Computed values

With PBEsol on HSE06 geometries, we obtain for S substituting for O (S_O) in monoclinic zirconium dioxide (charge +3, spin 1/2, on the O site with 3 Zr at a mean 2.09 Å, about C1 symmetry, nucleus: Zr with 7 O at 2.02 to 2.38 Å, 3.46 Å from the atom with the most spin) (remark: this charge is never the stable one; the isotropic part lacks core polarization) a Zr-91 spin-dipolar hyperfine constant A_dip (A∥ = A_iso + 2A_dip) of -1.99 MHz.